{"compound": "Ca₃O₁₃Sr₂V₃", "space_group": "No. 147", "method": "r2SCAN+U", "formation energy [eV per atom]": -2.98}
{"compound": "GaCrSe3", "space_group": "R3m", "method": "r2SCAN+rVV10", "barrier to sliding [meV/Å²]": 2.62}
{"compound": "CsGaS2-mC16", "space_group": "C2/c", "method": "QSGW", "least direct gap by QSGW [eV]": 5.92}
{"compound": "CoLaSi₃(101)", "space_group": "No. 107", "system": "spin polarization neglected", "method": "r2SCAN", "surface energy [J/m²]": 1.44}
{"compound": "MgRu3Os3Al2Si7", "space_group": "P-1", "method": "r2SCAN+rVV10", "shear modulus [GPa]": 127, "Young's modulus [GPa]": 317}
{"compound": "Li2Ta5Ru3Ir3Al2Sn3", "space_group": "Imm2", "system": "(011) surface", "method": "r2SCAN", "remark": "may be polar", "surface energy [J/m²]": 2.26}
{"compound": "GdGe₂₈NaSe₂₄Te₆", "space_group": "No. 6", "method": "r2SCAN", "remark": "the magnetic order is undecided", "magnetic moment [μB per atom]": 0.12}
{"compound": "AsSi₃", "space_group": "No. 164", "method": "HSE06", "calculated band gap [eV]": 0.88}
{"compound": "Cu3Ni2TaO6", "space_group": "C2/m", "system": "(010) surface, on: cation", "method": "r2SCAN+U", "adsorption energy of CO on a metal or metalloid ion [eV]": -0.68, "adsorption energy of H2O on a metal or metalloid ion [eV]": -1.01, "adsorption energy of CO on a metal or metalloid ion less that of H2O [eV]": 0.33}
{"compound": "B₂Rh₂Ta", "space_group": "No. 152", "method": "r2SCAN", "density [g/cm³]": 11.07, "energy above competing phases [meV/atom]": 282, "cohesive energy [eV/atom]": 6.58, "states at Fermi level [per eV per atom]": 0.45}
{"compound": "Gd₃InO₆", "space_group": "No. 148", "method": "HSE06", "calculated band gap [eV]": 4.98}
{"compound": "Cd6(OH)S5Cl", "space_group": "P21/m", "method": "HSE06+D3", "magnetic moment [μB per atom]": 0.00}
{"compound": "Hf₂O₆Th", "space_group": "No. 12", "method": "HSE06", "calculated band gap [eV]": 6.67}
{"compound": "NiO₆V₂", "space_group": "No. 12", "system": "element: Li", "method": "the filling of voids (a learned potential's choice of filling)", "Li atoms taken up per formula unit": 2}
{"compound": "C₂HfW", "space_group": "No. 166", "method": "r2SCAN", "shear modulus [GPa]": 224, "Young's modulus [GPa]": 543}
{"compound": "CrGaMo₂O₈", "space_group": "No. 35", "method": "r2SCAN+U", "magnetic moment [μB per atom]": 0.42}